{"compound": "LaVO4", "space_group": "#88", "system": "(001) facet, 14.8 Å film", "method": "mTASK", "ionization energy [eV]": 6.93}
{"compound": "SrS", "system": "(001)-oriented film, about 15 Å thick, with Pb for the outermost Sr", "method": "LAK", "calculated smallest direct gap [eV]": 2.039}